Simulation summary

At the PBEsol on HSE06 geometries level, a Pt_Ga center in cubic GaAs (charge 0, spin 3/2, about Td symmetry, nucleus: As with 4 Ga at 2.45 to 2.46 Å, 10.12 Å from the atom with the most spin, mean of 12 alike) (remark: the ground state is unsure) shows a quadrupole coupling constant e²qQ/h of ⁷⁵As of 1.21 MHz and a local spin population from Voronoi analysis of 0.011 electrons.